Simulation summary

Calculations on FrKMnF5 [Pmmm] with HSE yield an incompressibility of 22 GPa.
Calculations on Mn2SrTe3 [P-3m1] with PET-OMat-S (machine-learned potential) (remark: not the ground state) yield an incompressibility of 41 GPa.
With MACE-MPA-0 (machine-learned potential), we obtain for Ru3MoNbV [P4mm] an incompressibility of 223 GPa.
With GGA-PBEsol, we obtain for Zn4Hg2SeTe5 [P3m1] an incompressibility of 48 GPa.
Calculations on Al5Cu4Ru [C2/m] with GGA-PBEsol yield an incompressibility of 134 GPa.
Calculations on AlNb8 [I4/mmm] (fixed Nb8In cell) with GGA-PBEsol yield an incompressibility of 153 GPa.
Calculations on Ag3RuHf4 [P4/mmm] with PET-OMat-S (machine-learned potential) yield an incompressibility of 125 GPa.
Calculations on Cs2ScRuO6 [Fm-3m] with LDA yield an incompressibility of 152 GPa.
With GGA-PBEsol, we obtain for AgYO2 [P63/mmc] an incompressibility of 117 GPa.
With PET-MAD-S 1.6 (machine-learned potential), we obtain for NaBaSrO6At [F-43m] an incompressibility of 85 GPa.
Calculations on CdCa2AsSb [Cmc21] with PET-OMat-S (machine-learned potential) yield an incompressibility of 37 GPa.
With GGA-PBEsol, we obtain for SrNa2Se2 [P-3m1] an incompressibility of 33 GPa.
Calculations on CsTmO2 [R-3m] with MACE-MPA-0 (machine-learned potential) yield an incompressibility of 81 GPa.
Calculations on NiRu3WSi5 [P4mm] with MACE-MPA-0 (machine-learned potential) yield an incompressibility of 262 GPa.
With SevenNet-l3i5 (machine-learned potential), we obtain for PtLaSbO6 [P312] an incompressibility of 135 GPa.
With EAM (force field), we obtain for FeCoPtPd [Pmmm] an incompressibility of 209 GPa.